{"compound": "Sr3AsClBr2", "space_group": "P4/mmm", "system": "I substituting for Br, 1 in 8", "method": "r2SCAN meta-GGA", "calculated largest energy gap near the Fermi level [eV]": 1.799, "calculated energy separation between the highest filled and lowest empty states [eV]": 1.799}
{"compound": "Y2PtIn", "space_group": "P4/mmm", "system": "(110) surface, 10.0 Å film", "method": "rMS-RPBEl", "calculated band gap [eV]": 0.0}
{"compound": "Mn₂CoSn intermetallic", "space_group": "F4̄3m", "system": "(110) face, 4.2 Å thick film", "method": "DFT-LDA", "density of states within about 0.2 eV of the Fermi energy [states/eV per atom]": 0.953, "spin polarization near E_F [%]": -32.44, "maximum local spin moment [Bohr magnetons]": 3.712}
{"compound": "Ti₃VN₄ (titanium vanadium nitride)", "space_group": "Cmmm", "system": "neutral v_V, relative to the pure elements, supercell of 32 atoms", "method": "HSE06 hybrid DFT", "remark": "doubtful: it includes the strain energy of another functional's geometry", "E_form [eV]": 1.6}
{"compound": "Pd₃Te₄ (palladium telluride)", "space_group": "I4₁/amd", "system": "Pt_Pd (4-fold site), 1 of 12 replaced", "method": "HSE06 hybrid DFT", "density of states within about 0.4 eV of the Fermi energy [states/eV per atom]": 0.433}
{"compound": "SrZrSb₂O₈", "space_group": "Cmmm", "method": "DFT (PBEsol)", "static dielectric constant ε_0": 21}
{"compound": "Pd₆CuAs (palladium copper arsenide)", "space_group": "I4/mmm", "system": "(100) face, 4.0 Å thick film", "method": "r2SCAN meta-GGA", "mean nearest-neighbor separation [angstrom]": 2.534, "vertical distance between the film's topmost and bottommost nuclei [angstrom]": 2.696, "shortest nearest-neighbor distance [angstrom]": 2.429}
{"compound": "AcZn₂VN₄ (actinium zinc vanadium nitride)", "space_group": "I4̄2m", "system": "(100) face, 13.4 Å thick film", "method": "BEEF-vdW", "electron affinity χ [eV]": 4.5}
{"compound": "PdBiSe", "space_group": "P213", "system": "(001) surface, 9.6 Å film", "method": "DFT (PBEsol)", "density of states within about 0.2 eV of the Fermi energy [states/eV per atom]": 0.447}
{"compound": "Nb₂VCN₂", "space_group": "P3m1", "system": "S_C (6-fold site), 1 of 8 replaced", "method": "r2SCAN meta-GGA", "ΔE_sub [eV]": 1.4}
{"compound": "Ba2AuAs", "space_group": "Fm-3m", "method": "DFT-LDA", "calculated band gap [eV]": 0.4}
{"compound": "ZrCuGaS3", "space_group": "Cmcm", "system": "neutral S-on-Cu antisite, 36-atom cell, from the pure elements", "method": "DFT (PBEsol)", "E_form [eV]": 1.7}
{"compound": "CdZn₂S₂Se", "space_group": "R3m", "system": "neutral V_Se, relative to the pure elements, supercell of 24 atoms", "method": "DFT-LDA", "E_form [eV]": 1.7}
{"compound": "BiAsS₃", "space_group": "Pnma", "system": "(001) face, 19.5 Å thick film", "method": "r2SCAN meta-GGA", "electron affinity χ [eV]": 4.6}
{"compound": "Sc₄Au₃In intermetallic", "space_group": "R3̄m", "method": "SOGGA", "density of states within about 0.2 eV of the Fermi energy [states/eV per atom]": 0.819}
{"compound": "MoPt5", "space_group": "P-62m", "system": "(10-10) surface, 4.1 Å film", "method": "DFT (PBEsol)", "γ_surf [J/m²]": 2.5}
{"compound": "Au₄Ag₃Sn₂ intermetallic", "space_group": "C2/m", "method": "r2SCAN meta-GGA", "ΔH_f [eV/atom]": 0.0}
{"compound": "Sc₃Ni₃LiZn₂Al₃", "space_group": "Imm2", "method": "optB88-vdW", "remark": "doubtful: it includes the strain energy of another functional's geometry", "ΔH_f [eV/atom]": -0.5}
{"compound": "Zn₂SbNi₃O₈", "space_group": "R3̄m", "system": "Ga_Zn, 1 of 4 replaced", "method": "HSE06 hybrid DFT", "remark": "not the ground state", "density of states within about 0.4 eV of the Fermi energy [states/eV per atom]": 0.134, "spin polarization near E_F [%]": 99.90, "M_tot per cell [Bohr magnetons]": 11, "maximum local spin moment [Bohr magnetons]": 1.665}
{"compound": "Li2SnI4", "space_group": "P-1", "system": "neutral Li interstitial, 35-atom cell, from the pure elements", "method": "r2SCAN meta-GGA", "remark": "doubtful: it includes the strain energy of another functional's geometry", "E_form [eV]": -0.3}
{"compound": "CsRbTe₃ (cesium rubidium telluride)", "space_group": "Cmc2₁", "system": "(110) face, 13.7 Å thick film", "method": "TASK", "E_vac − E_VBM [eV]": 3.9}
{"compound": "Hf2As", "space_group": "P31m", "system": "Pb substituting for As (site 1 of 2), 1 in 9", "method": "r2SCAN meta-GGA", "density of states within about 0.4 eV of the Fermi energy [states/eV per atom]": 0.588}
{"compound": "In4GeS3", "space_group": "I4/mmm", "system": "(100) surface, 8.4 Å film", "method": "r2SCAN meta-GGA", "density of states within about 0.2 eV of the Fermi energy [states/eV per atom]": 0.245}
{"compound": "Ag₇Cu₂ intermetallic", "space_group": "C2/m", "system": "(100) face, 4.3 Å thick film", "method": "HSE12s", "WF [eV]": 4.3}
{"compound": "Ru₂CoCu₂Al₅ intermetallic", "space_group": "P4mm", "system": "neutral Al_Ru (next to 8 Al, 1 Co and 5 Ru), 40-atom simulation cell", "method": "DFT-LDA", "density of states within about 0.4 eV of the Fermi energy [states/eV per atom]": 0.326, "M_tot per cell [Bohr magnetons]": 0.004, "maximum local spin moment [Bohr magnetons]": 0.003}
{"compound": "Pt₉Zn₂Sn intermetallic", "space_group": "P4/mmm", "system": "Pd_Pt (site 2 of 4), 1 of 18 replaced", "method": "HSE06 hybrid DFT", "density of states within about 0.4 eV of the Fermi energy [states/eV per atom]": 0.558}
{"compound": "TiMoSi₄ (titanium molybdenum silicide)", "space_group": "C2/m", "system": "(001) face, 14.1 Å thick film", "method": "PET-MAD-S 1.6 (machine-learned potential)", "γ_surf [J/m²]": 1.5}
{"compound": "Sr3Al2Ge2", "space_group": "Immm", "system": "(010) surface, 4.8 Å film", "method": "DFT (PBEsol)", "density of states within about 0.2 eV of the Fermi energy [states/eV per atom]": 1.002}
{"compound": "La₈As₃P₃N", "space_group": "R3̄m", "system": "neutral V_As, 30-atom simulation cell", "method": "DFT (PBEsol)", "remark": "doubtful: this method may have relaxed the cell to another structure than the given one", "density of states within about 0.4 eV of the Fermi energy [states/eV per atom]": 0.680}
{"compound": "RhPt2CuAl8", "space_group": "P422", "system": "Ga substituting for Al, 1 in 16", "method": "MS1", "density of states within about 0.4 eV of the Fermi energy [states/eV per atom]": 0.389}
{"compound": "In₄AlP₃Sb₂", "space_group": "I4̄m2", "system": "Te_Sb, 1 of 6 replaced", "method": "SevenNet-l3i5+D3(BJ) (machine-learned potential)", "ΔE_sub [eV]": -0.2}
{"compound": "La₂NiTiO₆ (lanthanum nickel titanium oxide)", "space_group": "P2₁/c", "system": "(010) face, 11.1 Å thick film", "method": "MACE-MPA-0+D3(BJ) (machine-learned potential)", "γ_surf [J/m²]": 1.4}